Calculated properties

BaCoOSe [Cmcm, #63] was studied in WC, where its net magnetization equals 0.73 μ_B/atom.

Within PBEsol, Mn2OSe [R-3m] (at 15 GPa) is found to have a net magnetization of 1.85 μ_B/atom.

PdPt2Ni [Pmmm, #47] (uniaxial [010] strain of -2.4%) was studied in PBE, where its net magnetization equals 0.42 μ_B/atom.

SrFePt [Imma, #74] was studied in PBEsol, where its net magnetization equals 0.88 μ_B/atom.

Within r2SCAN, YCrO3 [Pm-3m] (remark: not the ground state) is found to have a net magnetization of 0.60 μ_B/atom.

Ag2Cu2TeO6 [C2/m, #12] was studied in revPBE+D3(BJ), where its net magnetization equals 0.00 μ_B/atom.

Within PBE, CsCl-type FeRh (-4.5% (001) biaxial strain, out-of-plane dimension fixed) is found to have a net magnetization of 2.03 μ_B/atom. In the lab, unstrained FeRh (CsCl-type, Pm-3m) shows a saturation moment per atom of 1.85 μB (polycrystal, 52.0 at.% Rh; high-temperature ferromagnetic phase, extrapolated to 0 K, magnetization).

Within rSCAN, Fe2Co21B6 [Fm-3m] is found to have a net magnetization of 1.21 μ_B/atom.

Within PBEsol, MgCo3Ni3Sn6 [Cmm2, #35] (-1.6% (001) biaxial strain) is found to have a net magnetization of 0.07 μ_B/atom.

VCrSe2 [C2/m, #12] (+2% (001) biaxial strain, out-of-plane dimension fixed) was studied in PBE, where its net magnetization equals 0.00 μ_B/atom.

MnFe5Sn2Ge2 [Cm, #8] (uniaxial [100] strain of +1%) was studied in PBE, where its net magnetization equals 1.11 μ_B/atom.

Fe [Im-3m, #229] (-1.6% (001) biaxial strain) was studied in r2SCAN, where its net magnetization equals 2.33 μ_B/atom. Measurements on unstrained Fe (Im-3m) find a saturation moment per atom of 2.22 μB (bulk).

Within TPSS, Hf4Cr2CN [P-3m1] is found to have a net magnetization of 0.60 μ_B/atom.

Within PBEsol, La2CoNi7Zn2 [P-6m2, #187] is found to have a net magnetization of 0.13 μ_B/atom.

HfNbTi2O8 [Cmm2, #35] (+1.5% [100]/[001] shear strain) was studied in HSE06, where its net magnetization equals 0.08 μ_B/atom.

Mn3FePd3Ni [Imm2, #44] (uniaxial [100] strain of +1.5%) was studied in r2SCAN (remark: not the ground state), where its net magnetization equals 2.15 μ_B/atom.